Computed values

formula & system & theory & remark & result \\
\hline
(101) face of α-cristobalite (SiO$_{2}$) bearing 4.9 single silanols (≡Si–OH) per square nanometre & reaction O-BCl(OH)* + H2O → O-B(OH)2* + HCl (co-reactant's ligand exchange; following O-H* + BCl3 → O-BCl2* + HCl and then O-BCl2* + H2O → O-BCl(OH)* + HCl; the grafted B is bonded to one O of the surface), 1.63 nm² cell & transition-state theory on HSE06-D3(BJ)//r2SCAN+rVV10 with a CCSD(T) cluster correction & r2SCAN+rVV10 missed its lab check on barriers & log10 surface reaction rate constant (s⁻¹, from the adsorbed state, 300 °C) 7.0; log10 surface reaction rate constant (s⁻¹, from the adsorbed state, 400 °C) 7.8 \\
β-Si3N4(0001) with 6.0 F and 6.0 NH per nm² & etch step (*N)SiF3 + Cl(g) → *N• + SiClF3(g) (Cl• breaking the last Si-N back bond, from the Si side; once the site has reacted with 2 HF), 1.50 nm² cell & transition-state theory on r2SCAN+rVV10 & this method missed its lab check on barriers; semilocal DFT tends to lower or remove radicals' barriers & log10 k$_{ads}$→TS (s⁻¹) at 25 °C, adsorbed state as reactant 2.4; log10 k$_{ads}$→TS (s⁻¹) at 250 °C, adsorbed state as reactant 6.6; log10 k$_{ads}$→TS (s⁻¹) at 600 °C, adsorbed state as reactant 8.9 \\